hexagonal Fe3PuB2 (P6/mmm, #191) / DFT (PBEsol) (remark: doubtful) / transverse wave speed cT in a polycrystalline solid: 3.311 km s⁻¹ / ΘD (elastic): 501.6 K
SbTeBr (P3m1) / PBEsol+D3 / theoretical electronic band gap: 0.78 eV